Simulation summary

Q: What does DFT (PBEsol) give for neutral H in an interstitial position in MgGeN₂ (No. 166) (28-atom simulation cell, with respect to the elemental phases)?
A: The formation enthalpy is 2.63 eV.

Q: What does optB88-vdW give for a Bi-on-Te substitution in Hf₂S₂SeTe (No. 156) (1-in-4 replacement) (remark: doubtful: it includes the strain energy of another functional's geometry)?
A: The substitution energy E_sub is 1.35 eV.

Task: estimate the DFT (PBE) result for InAlN₂ (No. 8) (remark: doubtful).
Answer: directionally averaged hole effective mass (harmonic mean) 0.494 m₀

Q: What does vdW-DF-cx give for a sheet of vulcanite (CuTe) (Pmmn) (3 layers)?
A: The WF is 4.43 eV.

Q: What does DFT (PBE) give for Co₂ZnSn(110) (No. 123) (8.6-Å-thick slab) (remark: doubtful)?
A: The WF is 4.52 eV.

Task: estimate the DFT (PBEsol) result for Si substituting for B in w-BN (P63mc) (1 in 18) (remark: doubtful).
Answer: net μ_spin per cell 0.183 μB and maximum local spin moment 0.007 μB

Task: estimate the hybrid DFT (HSE06) result for GaP (No. 12).
Answer: calculated electronic band gap 1.43 eV
When GaP (zincblende, F-43m) is measured, the band gap is 2.25 eV (indirect).

Q: What does DFT (LDA) give for the (010) surface of Cd2HgSTe2 (Imm2) (4.5 Å film)?
A: The conduction band minimum below the vacuum level is 4.24 eV.

Q: What does DFT (PBEsol) give for BaZrGe₂(100) (No. 31) (5.8-Å-thick slab)?
A: The average DOS within approximately ±0.2 eV of the Fermi level is 0.484 states/eV per atom.

Task: estimate the PET-OMat-S (machine-learned potential) result for FeAl(110) (No. 221) (4.0-Å-thick slab).
Answer: surface energy γ 1.66 J/m^2

Q: What does HSE06@PBE give for a sheet of Sn3S5Se (R3) (1 layer)?
A: The calculated electronic band gap is 2.15 eV.

Task: estimate the DFT (r2SCAN) result for Ti₂GeO₆ (No. 5).
Answer: formation energy -2.74 eV atom⁻¹